DFT results

formula	space group	case	method	remark	average band velocity magnitude at E_F [10⁵ m/s]
AgTiZr2	P4/mmm	at the lattice parameters of Zr2TiCu	MS1	doubtful	2.968